- TiMoS2Se2 (Pm): DFT-LDA (remark: doubtful: it includes the strain energy of another functional's geometry) formation energy -1.01 eV/atom
- Ga4Al2PSb5 (R3): HSE06 hybrid DFT formation energy -0.26 eV/atom